Task: estimate the DFT-PBE result for CoC2N2S2 in C2/m.
Answer: net magnetic moment 0.1 μB/atom

Q: What does DFT-PBE give for WTaN2(11-20) in P-6m2 (7.3 Å slab)?
A: The surface energy is 2.1 J/m2.

Task: estimate the PET-OMat-S (machine-learned potential) result for neutral Ni on the Si site (10-fold site) in NiCoSi4 in R-3m (vs. pure elements, 24 atoms/cell).
Answer: formation energy 0.7 eV

Task: estimate the PBE+D3(BJ) result for Sr2F3Cl(11-20) in R3m (6.3 Å slab).
Answer: ionization energy 6.1 eV

Task: estimate the LAK result for a sheet of Ga2TeSe in P-3m1 (1 layer) (remark: doubtful).
Answer: electron affinity 3.3 eV

Q: What does PBE+D3(BJ) give for HfS3 in P2_1/m?
A: The hole mass (harmonic mean over directions) is 0.663 m_e.

Task: estimate the DFT-r2SCAN result for L12 Ni3Fe(111) (6.0 Å slab).
Answer: net magnetic moment 1.3 μB/atom

Q: What does DFT-PBEsol give for tetragonal GeO2(110) (6.3 Å slab)?
A: The surface energy is 0.9 J/m2.

Q: What does DFT-PBE give for neutral Cu in an interstitial position in B1 CdO (32-atom supercell, O-rich conditions)?
A: The formation energy is 2.5 eV.

Task: estimate the DFT-PBE result for the (10-10) surface of AuAgSn2 in P-3m1 (3.7 Å film).
Answer: work function 4.3 eV

Q: What does r2SCAN+rVV10 give for Zn4S3Se(010) in Cm (9.8 Å slab) (remark: doubtful: it includes the strain energy of another functional's geometry)?
A: The surface energy is 0.6 J/m2.

Task: estimate the DFT (LDA) result for MoTi in C2/m.
Answer: density of states within about 0.2 eV of the Fermi level 1.366 states/eV per atom

Task: estimate the DFT-PBEsol result for InBP2(11-20) in P3m1 (3.6 Å slab).
Answer: surface energy 0.2 J/m2

Q: What does DFT-PBE give for Al3SbP2 in Cc?
A: The volume is 24 Å³/atom.

Task: estimate the MACE-MPA-0 (machine-learned potential) result for Y2TaNbO8 in P1.
Answer: shear modulus (Hill average) 70.84 GPa, Young's modulus (Hill average) 182.8 GPa, highest zone-centre vibration of the computed cell 742.9 cm⁻¹, energy of mixing from YNbO4 and YTaO4 in the P21 structure -0.131 meV/atom, Poisson's ratio (Hill average) 0.290 and longitudinal speed of sound in a polycrystal 6.085 km/s

Task: estimate the DFT-PBE result for SrTe2(001) in Pa-3 (4.0 Å slab).
Answer: mean distance to the nearest neighbour 2.975 Å, distance between the film's outermost nuclei 1.531 Å and shortest distance between two atoms 2.798 Å

Q: What does DFT-PBEsol give for ZrCuSn2 in P4/nmm?
A: The formation energy is -0.4 eV/atom.

Q: What does DFT-PBEsol give for an ultrathin sheet of Mo2TeS3?
A: The hole mass (harmonic mean over directions) is 0.692 m_e.

Q: What does DFT (LDA) give for CsCl-type AlPt?
A: The density of states within about 0.2 eV of the Fermi level is 0.341 states/eV per atom.

Q: What does DFT-PBE give for TiHfN2(110) in P4/mmm (4.4 Å slab)?
A: The density of states within about 0.2 eV of the Fermi level is 0.558 states/eV per atom.

Q: What does PBEsol+D3 give for a (110) thin film of GaSb (roughly 9 angstroms thick)?
A: The electron affinity is 3.9 eV.

Task: estimate the HSE06@PBE result for GeSi2N4(010) in P2_1/m (6.0 Å slab).
Answer: electron affinity 4.2 eV

Task: estimate the DFT-PBEsol result for the (100) surface of β-SrSi2 in I41/amd (8.8 Å film) (remark: doubtful).
Answer: density of states within about 0.2 eV of the Fermi level 0.422 states/eV per atom

Task: estimate the PBE+D3(BJ) result for an ultrathin sheet of Bi2OS2 in P4/nmm (2-layer-thick film).
Answer: ionization energy 5.0 eV